When La3Nb2N6 (space group I4/mmm, no. 139) is calculated with optB86b-vdW, the crystal density is 6.87 g/cm^3, the energy relative to competing phases is -158 meV/atom and the total density of states (TDOS) at EF is 0.19 per eV per atom.
When GdRuPO (space group P4/nmm, no. 129) is calculated with DFT (r2SCAN), the crystal density is 7.95 g/cm^3, the energy relative to competing phases is -78 meV/atom, the cohesion energy is 6.33 eV per atom and the total density of states (TDOS) at EF is 0.30 per eV per atom.
When Co2ZnGa (space group I4/mmm, no. 139) is calculated with DFT (r2SCAN), the crystal density is 8.94 g/cm^3, the energy relative to competing phases is 49 meV/atom, the cohesion energy is 3.51 eV per atom and the total density of states (TDOS) at EF is 0.54 per eV per atom.
We ran DFT (r2SCAN) on Mg3Ir (space group P63/mmc, no. 194) and found that its crystal density is 6.01 g/cm^3, its energy relative to competing phases is 16 meV/atom, its cohesion energy is 3.40 eV per atom and its total density of states (TDOS) at EF is 0.35 per eV per atom.
We ran DFT (r2SCAN) on Cu2HgO2 (space group P43212, no. 96) and found that its crystal density is 8.71 g/cm^3, its energy relative to competing phases is 169 meV/atom and its cohesion energy is 3.23 eV per atom.
We ran DFT (r2SCAN) on Sc3TaCo4 (space group P4/mmm, no. 123) and found that its crystal density is 7.50 g/cm^3, its energy relative to competing phases is 12 meV/atom, its cohesion energy is 5.16 eV per atom and its total density of states (TDOS) at EF is 0.41 per eV per atom.
When Ca2CdSeS2 (space group Cmcm, no. 63) is calculated with r2SCAN+rVV10, the crystal density is 3.39 g/cm^3, the energy relative to competing phases is 174 meV/atom and the cohesion energy is 4.16 eV per atom.
We ran r2SCAN+U+rVV10 on MoO(PO4) (space group P4/n, no. 85) and found that its crystal density is 4.32 g/cm^3 and its energy relative to competing phases is -43 meV/atom. Experimentally, it has a density of 4.06 g/cm³ (single crystal, directly measured density).
We ran r2SCAN+rVV10 on BiScTeO6 (space group P-31c, no. 163) and found that its crystal density is 6.58 g/cm^3, its energy relative to competing phases is 35 meV/atom and its cohesion energy is 4.95 eV per atom.
When ZnGa2SiAs4 (space group I-4) is calculated with DFT (r2SCAN), the crystal density is 5.00 g/cm^3, the energy relative to competing phases is 10 meV/atom and the cohesion energy is 3.27 eV per atom.
We ran DFT (r2SCAN) on titanium dioxide-II and found that its crystal density is 4.33 g/cm^3, its energy relative to competing phases is 8 meV/atom and its cohesion energy is 6.77 eV per atom. Measurements on it find a density of 4.33 g/cm³ (columbite TiO2-II). Measurements on TiO2 (tetragonal) find a cohesive energy of 1905 kJ/mol (atomization energy at 0 K).
We ran r2SCAN+U+rVV10 on In2V2O7 (space group Pnma, no. 62) and found that its crystal density is 6.20 g/cm^3 and its energy relative to competing phases is 41 meV/atom.
We ran r2SCAN+rVV10 on SbTeSe4 (space group P2/m) and found that its crystal density is 5.79 g/cm^3, its energy relative to competing phases is 39 meV/atom, its cohesion energy is 2.77 eV per atom and its total density of states (TDOS) at EF is 0.38 per eV per atom.
We ran DFT (r2SCAN) on Cr5Si3 (space group I4/mcm) and found that its crystal density is 5.86 g/cm^3, its energy relative to competing phases is 26 meV/atom, its cohesion energy is 4.12 eV per atom and its total density of states (TDOS) at EF is 0.53 per eV per atom. As measured, it has a density of 5.9 g/cm³ (X-ray).
We ran r2SCAN+U on Sr2CuF6 (space group Cmce, no. 64) and found that its crystal density is 4.37 g/cm^3 and its energy relative to competing phases is 3 meV/atom. Experimentally, Sr2CuF6 (P-4b2) has a density of 4.36 g/cm³ (X-ray density, X-ray powder diffraction).
We ran DFT (r2SCAN) on YPtGa (space group Pnma, no. 62) and found that its crystal density is 10.07 g/cm^3, its energy relative to competing phases is -74 meV/atom, its cohesion energy is 5.42 eV per atom and its total density of states (TDOS) at EF is 0.52 per eV per atom.
When Ag5InSn (space group P21/m, no. 11) is calculated with DFT (r2SCAN), the crystal density is 9.72 g/cm^3, the energy relative to competing phases is 24 meV/atom, the cohesion energy is 2.87 eV per atom and the total density of states (TDOS) at EF is 0.27 per eV per atom.
We ran DFT (r2SCAN) on Mg3WN4 (space group Pmn21, no. 31) and found that its crystal density is 5.07 g/cm^3, its energy relative to competing phases is -149 meV/atom and its cohesion energy is 5.11 eV per atom.
When Rb2GeSe3 (space group C2/m, no. 12) is calculated with r2SCAN+rVV10, the crystal density is 3.96 g/cm^3, the energy relative to competing phases is -24 meV/atom and the cohesion energy is 3.33 eV per atom.
We ran r2SCAN+rVV10 on SrGa2Te4 (space group Cccm) and found that its crystal density is 5.33 g/cm^3 and its cohesion energy is 3.45 eV per atom.
We ran DFT (r2SCAN) on Ti5Co6In (space group Cmmm, no. 65) and found that its crystal density is 7.21 g/cm^3, its energy relative to competing phases is 3 meV/atom, its cohesion energy is 4.89 eV per atom and its total density of states (TDOS) at EF is 0.36 per eV per atom.
When FeGa (space group P4/mmm) is calculated with DFT (r2SCAN), the crystal density is 8.10 g/cm^3, the energy relative to competing phases is 17 meV/atom, the cohesion energy is 3.85 eV per atom and the total density of states (TDOS) at EF is 0.21 per eV per atom.
We ran DFT (r2SCAN) on A-lanthanum oxide and found that its crystal density is 6.58 g/cm^3, its energy relative to competing phases is -446 meV/atom and its cohesion energy is 6.96 eV per atom. When it is measured, the density is 6.51 g/cm³ (theoretical full density) and the cohesive energy is 7.052 eV per atom (heats of formation).
When CuHg2BSe4 (space group I-42m, no. 121) is calculated with r2SCAN+rVV10, the crystal density is 7.36 g/cm^3, the energy relative to competing phases is 78 meV/atom and the cohesion energy is 3.00 eV per atom.
We ran DFT (r2SCAN) on BaSi6N8 (space group Imm2, no. 44) and found that its crystal density is 3.86 g/cm^3, its energy relative to competing phases is -12 meV/atom and its cohesion energy is 5.88 eV per atom.
When Pt3ZnB (space group Cmcm) is calculated with DFT (r2SCAN), the crystal density is 15.96 g/cm^3, the energy relative to competing phases is 85 meV/atom, the cohesion energy is 5.28 eV per atom and the total density of states (TDOS) at EF is 0.28 per eV per atom.
We ran r2SCAN+rVV10 on Mg2Ga2Te2S3 (space group P-3m1, no. 164) and found that its crystal density is 4.17 g/cm^3, its energy relative to competing phases is 23 meV/atom and its cohesion energy is 3.68 eV per atom.
We ran r2SCAN+rVV10 on Nd3NSe3 (space group Pnma, no. 62) and found that its crystal density is 6.41 g/cm^3 and its energy relative to competing phases is -7 meV/atom.
When Cs2Re2S5 (space group R-3c, no. 167) is calculated with rev-vdW-DF2, the crystal density is 5.11 g/cm^3 and the energy relative to competing phases is 12 meV/atom.
When SrRh2 (space group Fd-3m) is calculated with DFT (r2SCAN), the crystal density is 8.56 g/cm^3, the energy relative to competing phases is -57 meV/atom, the cohesion energy is 4.49 eV per atom and the total density of states (TDOS) at EF is 0.77 per eV per atom. Experiment gives it a density of 8.605 g/cm³ (Cu2Mg type (C15)).
When orthorhombic barium orthosilicate (space group Pnma, no. 62) is calculated with r2SCAN+rVV10, the crystal density is 5.53 g/cm^3, the energy relative to competing phases is -83 meV/atom and the cohesion energy is 6.28 eV per atom. In the lab, it shows a density of 5.4 g/cm³.
When ZrAl3-type MgPd3 is calculated with DFT (r2SCAN), the crystal density is 9.39 g/cm^3, the energy relative to competing phases is -9 meV/atom, the cohesion energy is 3.97 eV per atom and the total density of states (TDOS) at EF is 0.94 per eV per atom.